DFT results

We ran vdW-DF2 on VN2F4 (P-1) and found that its volume per atom is 15.6 Å³ per atom.
When the Ru-Ni-Al compound RuNi₃Al₄ (P4/mmm, #123) is calculated with DFT-PBEsol (remark: without LO-TO splitting), the highest-frequency Γ mode without LO–TO splitting is 389 cm-1.